Calculated properties

Calculations on V_O near the interface of an amorphous Al2O3 layer on bixbyite In2O3(001) (d_int = 5.2 Å (in a-Al2O3, from interface #1)) with DFT-HSE06 (remark: one site in one model; one charge is only metastable; the defect moves or rebonds away from this site; a lower structure may be missing; this method missed its lab check) yield a (+2/+1) charge-transition level measured from the valence-band top of bixbyite In2O3 of 5.07 eV and a (+2/0) charge-transition level measured from the valence-band top of bixbyite In2O3 of 4.61 eV.